| crystal | space group | system | method | out-of-plane (c-axis) ρλ product [10⁻¹⁶ Ω m²] |
|---|---|---|---|---|
| tantalum titanium boride TaTiB₄ | P6/mmm, No. 191 | - | r²SCAN+rVV10 | 8.358 |
| Zr2RuN3 | P-3m1 | on the lattice of Zr2NbN3 | r²SCAN | 13.60 |
| Y₃PdZn₂ intermetallic | P4/mmm, No. 123 | - | r²SCAN | 21.18 |
| Zn₂MgAl₂ intermetallic | I4/mmm, No. 139 | - | r²SCAN | 31.37 |
| Zr₂WTa₃ intermetallic | R3̄m, No. 166 | - | r²SCAN | 9.056 |
| Ge₄Si | I4/mmm, No. 139 | - | PBEsol | 6.526 |
| Pt₃Cd₂Cu intermetallic | P3̄m1, No. 164 | - | r²SCAN | 11.28 |
| Sr₂Pt₃Sn intermetallic | R3̄m, No. 166 | - | r²SCAN | 8.368 |
| MgLaCu₂ intermetallic | R3̄m, No. 166 | - | r²SCAN | 24.16 |
| BaGa₃Al intermetallic | I4mm, No. 107 | - | PBEsol | 27.09 |
| Rh5Ru | P4/mmm | - | r²SCAN | 5.841 |
| LaPt2Si2 | I4/mmm | - | r²SCAN | 10.56 |